Computed values

[r2SCAN] Ta5W4Zn [P4/mmm]: Ta 5d partial density of states at the Fermi level per eV per Ta atom = 0.52, W 5d partial density of states at the Fermi level per eV per W atom = 0.69, Zn 3d partial density of states at the Fermi level per eV per Zn atom = 0.021
[r2SCAN] Sr4RhGa3 [Pmm2]: Sr 4d partial density of states at the Fermi level per eV per Sr atom = 0.43, Rh 4d partial density of states at the Fermi level per eV per Rh atom = 0.42, Ga 4s partial density of states at the Fermi level per eV per Ga atom = 0.022, Ga 4p partial density of states at the Fermi level per eV per Ga atom = 0.76
[r2SCAN] orthorhombic ZrIrIn2 [Cmcm]: Zr 4d partial density of states at the Fermi level per eV per Zr atom = 0.41, Ir 5d partial density of states at the Fermi level per eV per Ir atom = 0.15, In 5s partial density of states at the Fermi level per eV per In atom = 0.015, In 5p partial density of states at the Fermi level per eV per In atom = 0.12
[r2SCAN] tetragonal Ti5TaCo4 [P4/mmm]: Ti 3d partial density of states at the Fermi level per eV per Ti atom = 0.85, Ta 5d partial density of states at the Fermi level per eV per Ta atom = 0.55, Co 3d partial density of states at the Fermi level per eV per Co atom = 0.21
[r2SCAN] monoclinic Ca6Mg3Ag [P2_1/m]: Ca 3d partial density of states at the Fermi level per eV per Ca atom = 0.85, Ag 4d partial density of states at the Fermi level per eV per Ag atom = 0.025
[r2SCAN] orthorhombic HfCoZn [Cmcm]: Hf 5d partial density of states at the Fermi level per eV per Hf atom = 0.47, Co 3d partial density of states at the Fermi level per eV per Co atom = 0.50, Zn 3d partial density of states at the Fermi level per eV per Zn atom = 0.013
[r2SCAN] orthorhombic Ca2YPd3 [Cmmm]: Ca 3d partial density of states at the Fermi level per eV per Ca atom = 0.35, Y 4d partial density of states at the Fermi level per eV per Y atom = 0.76, Pd 4d partial density of states at the Fermi level per eV per Pd atom = 0.093
[r2SCAN] tetragonal Pd2AgZn5 [I4/mmm]: Pd 4d partial density of states at the Fermi level per eV per Pd atom = 0.19, Ag 4d partial density of states at the Fermi level per eV per Ag atom = 0.040, Zn 3d partial density of states at the Fermi level per eV per Zn atom = 0.006
[r2SCAN] cubic VIrAl2 [Fm-3m]: V 3d partial density of states at the Fermi level per eV per V atom = 0.75, Ir 5d partial density of states at the Fermi level per eV per Ir atom = 0.28, Al 3p partial density of states at the Fermi level per eV per Al atom = 0.14
[r2SCAN] Ca3Sc2HfAs6 [C2/m]: Ca 3d partial density of states at the Fermi level per eV per Ca atom = 0.16, Sc 3d partial density of states at the Fermi level per eV per Sc atom = 0.16, Hf 5d partial density of states at the Fermi level per eV per Hf atom = 0.16, As 4s partial density of states at the Fermi level per eV per As atom = 0.004, As 4p partial density of states at the Fermi level per eV per As atom = 0.51
[r2SCAN] tetragonal Hf4AlGe [I422]: Hf 5d partial density of states at the Fermi level per eV per Hf atom = 0.69, Al 3p partial density of states at the Fermi level per eV per Al atom = 0.29, Ge 4s partial density of states at the Fermi level per eV per Ge atom = 0.006, Ge 4p partial density of states at the Fermi level per eV per Ge atom = 0.12
[r2SCAN] tetragonal CoAgAl2 [P4/mmm]: Co 3d partial density of states at the Fermi level per eV per Co atom = 0.32, Ag 4d partial density of states at the Fermi level per eV per Ag atom = 0.038, Al 3p partial density of states at the Fermi level per eV per Al atom = 0.17
[r2SCAN] YAuIn [P-62m]: Y 4d partial density of states at the Fermi level per eV per Y atom = 0.51, Au 5d partial density of states at the Fermi level per eV per Au atom = 0.053, In 5s partial density of states at the Fermi level per eV per In atom = 0.023, In 5p partial density of states at the Fermi level per eV per In atom = 0.27
[r2SCAN] orthorhombic DyVB4 [Pbam]: Dy 5d partial density of states at the Fermi level per eV per Dy atom = 0.18, V 3d partial density of states at the Fermi level per eV per V atom = 0.60, B 2p partial density of states at the Fermi level per eV per B atom = 0.052
[r2SCAN] Y4Ru2Pt [R-3m]: Y 4d partial density of states at the Fermi level per eV per Y atom = 0.49, Ru 4d partial density of states at the Fermi level per eV per Ru atom = 0.24, Pt 5d partial density of states at the Fermi level per eV per Pt atom = 0.11
[r2SCAN] Zr2AlC MAX phase [P6_3/mmc]: Zr 4d partial density of states at the Fermi level per eV per Zr atom = 0.45, Al 3p partial density of states at the Fermi level per eV per Al atom = 0.14, C 2p partial density of states at the Fermi level per eV per C atom = 0.033